First-principles data

With r²SCAN, we obtain for Si-site Al (site 2 of 2) in monoclinic ordered Sn1.5Si1.5N4 (No. 5) (site fraction 1/6) a lattice parameter along the a axis of 9.736 Å, a lattice parameter b of 7.081 Å, a cell parameter along the c axis of 6.768 Å, a ⟨dNN⟩ (dopant site, 4-fold coordination) of 1.928 Å and a change in average atomic volume of 1.131 %.
Calculations on a neutral Cu-on-Al antisite (14-fold site) in orthorhombic Rh4CuAl3 (No. 47) (relative to the pure elements, supercell of 32 atoms) with PET-MAD-S 1.6 (machine-learned potential) yield a formation enthalpy of 2.50 eV.
With r²SCAN, we obtain for Zn-site Zr in wurtzite zinc monoselenide (site fraction 1/24) a lattice parameter along the a axis of 4.025 Å, a cell parameter along the c axis of 6.596 Å, a ⟨dNN⟩ (dopant site, 4-fold coordination) of 2.650 Å and a change in average atomic volume of 1.686 %.
With HSE06, we obtain for Ag-site Cd in tetragonal Ru6CoAg (No. 123) (site fraction 1/4) an average DOS within approximately ±0.4 eV of the Fermi level of 0.856 states/eV per atom.
Calculations on a slab model of the (100) surface of CsVS3 (~10 Å thick, indexed on the ordered crystal's axes, outermost S replaced by O) with PBEsol yield an electron affinity of 3.56 eV.
With r2SCAN-L, we obtain for a neutral vacancy on the Sn sublattice in tetragonal ordered Sn0.5Ge0.5Si2N4 (No. 82) (simulation box of 56 atoms) a net spin magnetic moment per cell of 4 μ_B and a largest single-site spin moment (m_max) of 0.526 μ_B.
Calculations on the (100) surface plane of orthorhombic PbSbO2I (No. 63) (film thickness 8.6 Å) with LDA yield an ionisation energy of 5.98 eV.
Calculations on a neutral Sr-on-La antisite in tetragonal SrLaGe4 (No. 119) (relative to the pure elements, supercell of 30 atoms) with HSE06 (remark: doubtful: it includes the strain energy of another functional's geometry) yield a formation enthalpy of 0.80 eV.